First-principles data

Within LDA, RuTiCaPbO₆ [No. 82] is found to have a density of states N(E) averaged over approximately EF ± 0.4 eV of 0.535 states/eV per atom and a maximum local spin moment of 0.001 Bohr magnetons.
Within PET-OMAD-S (machine-learned potential), SnGe2SeTe2 [P3m1] is found to have a lowest Γ-point phonon frequency excluding acoustic modes (imaginary reported as negative) of 59.34 cm^-1.
Within PET-MAD-S 1.6 (machine-learned potential), the (100) surface of AuPb2Sn2 [Aea2] (13.9 Å film) is found to have an E_surf of 0.45 J m⁻².
Te substituting for I in AuI [P42/ncm] (under +3% of biaxial strain in the (001) plane, 6.25% Te) was studied in HSE03, where its computed largest eigenvalue gap in the neighborhood of the Fermi level equals 1.419 eV, its computed energy separation between the highest filled and lowest empty states equals 0.284 eV, its total spin magnetic moment of the cell equals 1 Bohr magnetons and its maximum local spin moment equals 0.431 Bohr magnetons.
Within r2SCAN+rVV10, the (001) surface plane of Ni₂GeSi [No. 4] (4.6 Å thick film) is found to have a vacuum work function of 4.70 eV.
The (112̄0) surface plane of intermetallic FeCo₂ [No. 187] (4.9 Å thick film) was studied in LDA, where its density of states N(E) averaged over approximately EF ± 0.2 eV equals 1.168 states/eV per atom, its spin polarization around the Fermi energy equals -61.11 % and its maximum local spin moment equals 2.749 Bohr magnetons.
intermetallic Mg₅AgAuZn₅ [No. 6] was studied in PET-OMAD-S (machine-learned potential), where its E_f equals -0.03 eV atom⁻¹.
Neutral antisite Ge on the Te sublattice (site 4 of 4) in hexagonal GST147 (36-atom supercell, elemental reference states) was studied in rev-vdW-DF2, where its E_form equals 1.51 eV.
Within HSE06, the (112̄0) surface plane of Cd₂SSe [No. 156] (6.4 Å thick film) is found to have a CBM depth below vacuum of 3.77 eV.
Within PBE+D3(BJ), a two-dimensional crystal of WSSe [No. 160] (N = 3 layers) is found to have an energy of cleavage of 0.65 J m⁻².
A neutral Ga vacancy defect in GaAl₃N₄ (gallium aluminum nitride) [No. 8] (biaxial ε∥ = -2.25% in (001) ∥ {10-11}_hex of the parent lattice, cell size 32 atoms) was studied in PBEsol, where its mean outward displacement of first-shell atoms from the defect site equals 0.136 Å and its largest atomic shift in the host crystal equals 0.153 Å.
Within WC, the (110) surface of zinc-blende GaP [F-43m] (15.4 Å film) is found to have an E_surf of 0.86 J m⁻². Experiment gives it a surface energy of 1.9 J/m² (zinc-blende, (110) face).
Within PBEsol, the (110) surface plane of Nb₃Ta₂CN₄ [No. 139] (6.6 Å thick film) is found to have a density of states N(E) averaged over approximately EF ± 0.2 eV of 0.592 states/eV per atom.
A neutral As vacancy defect (4-fold site) in RbZn₄As₃ (rubidium zinc arsenide) [No. 123] (32-atom supercell, elemental reference states) was studied in PBEsol, where its E_form equals 1.89 eV.
The (110) surface plane of intermetallic BaHfZn₂ [No. 123] (5.0 Å thick film) was studied in PBE, where its vacuum work function equals 2.81 eV.
Within PBE+D3, a two-dimensional crystal of Bi₃SbS₃Te₃ [No. 6] (N = 2 layers) (remark: doubtful) is found to have an ionization potential of 5.42 eV.